When a sheet of In2GaTeSe2 in Cm (1 layer) is calculated with HSE06+D3, the calculated band gap is 2.19 eV.
When the (10-10) surface of PdNiSn2 in P-3m1 (3.5 Å film) is calculated with HSE, the calculated band gap is 0.00 eV.
When the (010) surface of MnAlSi in Pnma (7.6 Å film) is calculated with GGA-PBEsol, the calculated band gap is 0.00 eV.
We ran GGA-PBEsol on the (100) Au1 Pt2 surface in I4/mmm, no. 139 (5.6 Å thick film) and found that its calculated band gap is 0.00 eV.
When the (010) surface of LaCo2Ga5 in Immm (10.2 Å film) is calculated with HSE03, the calculated band gap is 0.00 eV.
When the (110) Al1 As3 In2 surface in Cmc2₁, no. 36 (4.1 Å thick film) is calculated with HSE, the calculated band gap is 2.74 eV.
When a (100) film of Cr4Ru (about 10 Å thick ({210} on the underlying cubic axes), with W for the outermost Cr) is calculated with BEEF-vdW, the calculated band gap is 0.00 eV.
When La1 Si2 Y1 in Amm2, no. 38 is calculated with rMS-RPBEl, the calculated band gap is 0.00 eV.
When the (112̄0) Bi1 Cd1 Sb1 surface in P3m1, no. 156 (12.8 Å thick film) is calculated with r²SCAN, the calculated band gap is 0.00 eV.
When the (112̄0) Fe1 La2 O6 Sn1 surface in R3̄, no. 148 (8.7 Å thick film) is calculated with HSEsol (remark: not the ground state; doubtful: the cell's symmetry or starting geometry may have kept it from a lower structure), the calculated band gap is 0.00 eV.
We ran WC on the (001) Mo1 Pd12 surface in Im3̄, no. 204 (3.7 Å thick film) and found that its calculated band gap is 0.00 eV.
We ran HSE on Ba1 Cu1 Ga3 in I4mm, no. 107 and found that its calculated band gap is 0.00 eV.
When the (100) Fe5 Ga1 surface in C2/m, no. 12 (10.3 Å thick film) is calculated with HSE, the calculated band gap is 0.00 eV.
We ran LDA on the (110) Ga2 N1 P1 surface in Pmc2₁, no. 26 (12.1 Å thick film) and found that its calculated band gap is 1.08 eV.
When the (010) Co3 Cu3 Ta2 surface in Cm, no. 8 (9.0 Å thick film) is calculated with HSE, the calculated band gap is 0.00 eV.
When Ba4 Ca1 O6 Sr1 in C2/m, no. 12 is calculated with TPSS, the calculated band gap is 2.20 eV.
When the (110) Ag2 W5 surface in C2/m, no. 12 (4.4 Å thick film) is calculated with HISS, the calculated band gap is 0.00 eV.
When the (110) Nb4 Ta3 surface in I4/mmm, no. 139 (9.3 Å thick film) is calculated with HSE, the calculated band gap is 0.00 eV.
We ran M06-SX on Bi2 O1 Sr4 in I4/mmm, no. 139 and found that its calculated band gap is 1.42 eV.
We ran r²SCAN on In2 N3 Sc1 in P3̄m1, no. 164 and found that its calculated band gap is 1.64 eV.
We ran HSE on the (11-20) surface of MgCd3ZnTe5 in R3m (6.8 Å film) and found that its calculated band gap is 2.46 eV.
When the (010) In2 Mn1 S6 Zr2 surface in C2/m, no. 12 (10.9 Å thick film) is calculated with HSE (remark: not the ground state), the calculated band gap is 1.51 eV.
We ran BEEF-vdW on In2Ga2Se5Te in Cm and found that its calculated band gap is 0.24 eV.
We ran HSE on the (100) Cu1 In1 S2 surface in Pnma, no. 62 (12.8 Å thick film) and found that its calculated band gap is 1.81 eV. When bulk Cu1 In1 S2 (chalcopyrite, I-42d) is measured, the band gap is 1.5 eV (298 K).
When the (100) Cd1 S1 Se2 Zn2 surface in I4̄m2, no. 119 (10.0 Å thick film) is calculated with HSE, the calculated band gap is 2.48 eV.
We ran HSE on the (10-10) surface of YZn2Ga in P63/mmc (11.1 Å film) and found that its calculated band gap is 0.00 eV.
When Mn5BeTe6 in Cm is calculated with HSE (remark: not the ground state), the calculated band gap is 1.65 eV.
When the (010) surface of In2Al3Sb5 in Imm2 (11.1 Å film) is calculated with HSE, the calculated band gap is 1.16 eV.
When the (100) Co2 Ni4 Pt3 surface in C2/m, no. 12 (10.4 Å thick film) is calculated with HSE, the calculated band gap is 0.00 eV.
When the (311) In2 Pt1 surface in Fm3̄m, no. 225 (9.6 Å thick film) is calculated with HSE12, the calculated band gap is 0.00 eV.
When Pt4Ni3PdAu4Ga4 in I4mm is calculated with GGA-PBEsol, the calculated band gap is 0.00 eV.
We ran HISS+SOC on a (010) film of InPd4Sb3 (about 11 Å thick (on the ordered crystal's own axes)) and found that its calculated band gap is 0.00 eV.